{"formula": "Ag2MgSiTe4", "sg": "I-42m, #121", "xc": "r2SCAN+rVV10", "rms displacement at 298 K (Ag, c) [Å]": 0.184, "rms displacement at 298 K (Ag, perpendicular to c) [Å]": 0.188, "rms displacement at 298 K (Mg, c) [Å]": 0.169, "rms displacement at 298 K (Mg, perpendicular to c) [Å]": 0.145, "rms displacement at 298 K (Si, c) [Å]": 0.115, "rms displacement at 298 K (Si, perpendicular to c) [Å]": 0.117}
{"formula": "RbMg4Sb3", "sg": "P4/mmm, #123", "xc": "r2SCAN+rVV10", "highest phonon frequency [cm-1]": 328, "mean phonon frequency [cm-1]": 149, "Debye temperature of the mean phonon frequency [K]": 286, "widest phonon gap [cm-1]": 14, "zero point energy [meV/atom]": 27.8, "isochoric specific heat at 298 K [J/(g K)]": 0.345}
{"formula": "CuMg(SeO3)2", "sg": "C2/m", "case": "at 300 K", "xc": "r²SCAN", "median speed (heat carriers along the worst direction) [km/s]": 1.4, "median lifetime (heat carriers along the worst direction) [ps]": 15}
{"formula": "AgZnGaF6", "sg": "P-31c", "xc": "r²SCAN", "electron Frohlich coupling": 3.69, "electron polaron binding [meV]": 153, "electron polaron mass [m_e]": 1.1, "hole Frohlich coupling": 11.9, "mean longitudinal polar phonon [meV]": 39}
{"formula": "scandium oxide fluoride (ScOF)", "sg": "P21/c, #14", "case": "p-type carriers", "xc": "HSE06 + SOC", "highest power factor over relaxation time (300 K) [×10¹⁰ W/(m K² s)]": 27, "highest power factor over relaxation time (600 K) [×10¹⁰ W/(m K² s)]": 46, "highest power factor over relaxation time (900 K) [×10¹⁰ W/(m K² s)]": 52}
{"formula": "CaLaON", "sg": "P4/mmm, #123", "case": "p-type carriers", "xc": "HSE06 + SOC", "Seebeck coefficient at 900 K (doping 1e+18 per cm³) [μV/K]": 533, "Seebeck coefficient at 900 K (doping 1e+19 per cm³) [μV/K]": 452, "Seebeck coefficient at 900 K (doping 1e+20 per cm³) [μV/K]": 267, "Seebeck coefficient at 900 K (doping 1e+21 per cm³) [μV/K]": 134}
{"formula": "BiMg2O2(PO4)", "sg": "Pnma, #62", "xc": "r²SCAN", "remark": "without LO-TO splitting", "highest zone-center phonon [cm-1]": 1149}
{"formula": "Sr2BiInS5", "sg": "Cmc21, #36", "xc": "r2SCAN+rVV10", "spontaneous polarisation [μC/cm²]": 30.1, "switching barrier upper bound [meV/atom]": 119, "polar well depth upper bound [meV/atom]": 119, "ideal switching field upper bound [MV/cm]": 65.1, "non-polar reference's energy above the crystal [meV/atom]": 119}
{"formula": "C2H6KN4O4P", "sg": "Fdd2", "xc": "r²SCAN", "refractive indices for light polarised (along a)": 1.591, "refractive indices for light polarised (along b)": 1.665, "refractive indices for light polarised (along c)": 1.536}
{"formula": "FePdSbO6", "sg": "P-31c, #163", "case": "at 600 K", "xc": "r2SCAN+U", "cubic forces at classical thermal displacements percent of harmonic": 18, "four phonon percent of heat carrying phonons scattering": 8, "tunnelling percent of conductivity": 9}
{"formula": "Ca2PdPt2", "sg": "Immm, #71", "xc": "r²SCAN", "plasma energy [eV]": 3.6, "root mean square Fermi speed [×10⁶ m/s]": 0.53, "states of both spins at Fermi level [per eV per atom]": 0.37, "electron phonon coupling lambda": 0.25, "transport electron phonon coupling": 0.21, "phonon energy below which half of the transport coupling lies [meV]": 10}
{"formula": "Zn2SnTe4", "sg": "P-42m, #111", "case": "n-type carriers", "xc": "r2SCAN + SOC", "remark": "The undoped crystal's own electrons and holes change the coefficient by 10 μV/K or more up to 10¹⁹ per cm³ at 300 K, up to 10¹⁹ at 600 K and up to 10²⁰ at 900 K, and the second set's often at heavier doping and lower temperature too. Those values hang on the gap, and on giving electrons and holes the same relaxation time. r2SCAN usually makes a gap too narrow. HSE06 gives these bands a gap of 0.19 eV", "Seebeck coefficient at 600 K (doping 1e+18 per cm³) [μV/K]": -67, "Seebeck coefficient at 600 K (doping 1e+19 per cm³) [μV/K]": -102, "Seebeck coefficient at 600 K (doping 1e+20 per cm³) [μV/K]": -98}